Simulation summary

Task: estimate the r²SCAN+rVV10 result for monoclinic CuSeF [C2/m, monoclinic].
Answer: C44 16.3 GPa, C55 17.9 GPa, C66 9.0 GPa, C15 -9.8 GPa, C25 2.0 GPa and C35 -1.0 GPa

Task: estimate the r²SCAN result for monoclinic Y₃CoRh [P2₁/m, monoclinic].
Answer: ρλ along the worst axis 38.6 ×10⁻¹⁶ Ω m²

Task: estimate the r²SCAN result for tetragonal SrZn₃In [I4mm, tetragonal].
Answer: ⟨q_Bader⟩(Sr) 1.38 e, ⟨q_Bader⟩(Zn) -0.30 e and ⟨q_Bader⟩(In) -0.48 e

Q: What does r²SCAN give for CaInGaF6 [P312]?
A: The ⟨q_Bader⟩(Ca) is 1.69 e, the ⟨q_Bader⟩(In) is 0.98 e, the ⟨q_Bader⟩(Ga) is 2.18 e and the ⟨q_Bader⟩(F) is -0.81 e.

Q: What does r²SCAN give for orthorhombic SrAgAl₂Si [Imm2, orthorhombic]?
A: The nearest-neighbour bond length d(Al–Si) is 2.51 Å, the nearest-neighbour bond length d(Ag–Al) is 2.62 Å and the nearest-neighbour bond length d(Sr–Si) is 3.30 Å.

Q: What does r²SCAN give for monoclinic Sr₃CaCu₂O₆ [Cm, monoclinic]?
A: The C44 is 51.4 GPa, the C55 is 53.1 GPa, the C66 is 82.2 GPa, the C15 is 19.6 GPa, the C25 is 11.5 GPa and the C35 is -4.3 GPa.

Q: What does r²SCAN give for Li2Ba2PtO6 [R-3m]?
A: The formation energy per atom is -1.87 eV per atom.

Q: What does r²SCAN+rVV10 give for monoclinic IrH₂Br₆ [C2/c, monoclinic]?
A: The mean local plus induced spin moment per Ir atom is 1 Bohr magnetons.

Task: estimate the r²SCAN+rVV10 result for tetragonal La₂Sc₂Sb₂P [I4/mmm, tetragonal].
Answer: La 5d electron count per atom (filled states) 2.2, centroid of the occupied La 5d PDOS (E_F = 0) -2.18 eV, La 4f electron count per atom (filled states) 0.1, centroid of the occupied La 4f PDOS (E_F = 0) -1.91 eV, Sc 3d electron count per atom (filled states) 1.9 and centroid of the occupied Sc 3d PDOS (E_F = 0) -2.58 eV

Task: estimate the r²SCAN+rVV10 result for Tl2BiP2S7 [C2/c].
Answer: C44 6.0 GPa, C55 4.7 GPa, C66 9.8 GPa, C15 -4.2 GPa, C25 -1.6 GPa and C35 2.8 GPa

Q: What does r²SCAN give for hexagonal Fe₂Si [P-62m, hexagonal]?
A: The μ_0M is 1.45 T and the spin polarization of the density of states at the Fermi level is -70 %.

Task: estimate the r²SCAN result for monoclinic Mg₃Cu₄Al₂ [C2/m, monoclinic].
Answer: 450 nm reflectance 55 %, 550 nm reflectance 68 %, 633 nm reflectance 79 % and 650 nm reflectance 80 %

Q: What does r²SCAN give for monoclinic MoAs₂S [C2/m, monoclinic]?
A: The theoretical band-gap energy is 0.00 eV.

Q: What does r²SCAN give for orthorhombic HfAlB₄ [Immm, orthorhombic]?
A: The unscreened intraband plasma energy is 5.88 eV, the smallest principal Drude plasma energy ħω_p is 4.43 eV, the lowest plasmon energy ħω_pl is 21.10 eV, the opaque-surface solar absorptance α_sol is 45 %, the visible transmittance T_vis at a film thickness of 10 nm is 25 % and the width of the photon-energy range with hyperbolic dispersion is 0.00 eV.

Task: estimate the r²SCAN result for monoclinic Tl₂HgSiF₆ [C2/m, monoclinic].
Answer: conduction-band effective mass 0.62 m₀

Task: estimate the r²SCAN result for tetragonal Ti₅FeRh₄ [P4/mmm, tetragonal].
Answer: avg. Bader vol. (Ti) 9.7 Å³, avg. Bader vol. (Fe) 16.2 Å³ and avg. Bader vol. (Rh) 20.0 Å³